Computed values

Q: What does r2SCAN, harmonic give for BaAc2PtO5 (P4/mbm, no. 127) (element: Ba)?
A: The r2SCAN rms vibrational amplitude of Ba per Cartesian direction at 298 K is 0.132 Å.